Calculated properties

## CaYPTe (R3m, No. 160)
r²SCAN results
lowest ω_opt(Γ) (< 0 if imaginary): 110.4 cm^-1

## wurtzite ZnS, from an initial WZ structure
r²SCAN results
lowest ω_opt(Γ) (< 0 if imaginary): 71.89 cm^-1
relative permittivity εr (electronic contribution, averaged over directions): 5.381
static refractive index n(0) averaged over directions: 2.320
Δn (ne − no): 0.023
experiment: ZnS (phase not stated): electronic permittivity = 5.14 (298 K); ZnS (wurtzite, P63mc): size of the birefringence = 0.004 (single crystal, at 1400 nm); ZnS (zincblende, F-43m): refractive index = 2.4 (300 K)